Calculated properties

* BaAgZrSbO₆ in P4/nmm, No. 129: r²SCAN net magnetic moment 0.00 μB per atom